Computed values

compound	case	theory	remark	result
α-Al₂O₃ (0001) (hydroxylated, bridging OH: 15.3 nm⁻²)	surface O atom (bonded to H and 2 Al, and to Ga of the adsorbate; donating 2 H bonds to O; level with the adsorbate-free surface's top heavy atom) beside intact adsorbed GaMe, areal coverage of 0.73 per square nanometer	HSE06 ΔSCF on r2SCAN+rVV10 geometries	its lab check passed, but had no case like this	O 1s binding energy (referenced to the vacuum level of the adsorbate-free surface, calibrated to one measured line) 535.67 eV; EB(O 1s) − EB(substrate O 1s) 1.52 eV
(0001) surface of α-quartz (SiO₂) with 9.7 geminal silanol groups per nm²	surface O atom (bonded to 2 Si; 1.5 Å below the surface's top heavy atom; one of 7 alike)	HSE06 ΔSCF on r2SCAN+rVV10 geometries	its lab check passed, but had no case like this	vacuum-referenced O 1s core-level binding energy calibrated against one experimental peak 538.14 eV; EB(O 1s) − EB(substrate O 1s) 0.16 eV
bare (1̄11) surface of monoclinic HfO₂	surface O atom (bonded to 2 Hf, and to Hf of the adsorbate; 0.1 Å above the adsorbate-free surface's top heavy atom) beside intact adsorbed HfCp(NMe2)3, areal coverage of 0.76 per square nanometer	PBEsol ΔSCF on r2SCAN+rVV10 geometries	its lab check passed, but had no case like this	O 1s binding energy (referenced to the vacuum level of the adsorbate-free surface, calibrated to one measured line) 535.00 eV; EB(O 1s) − EB(substrate O 1s) -0.66 eV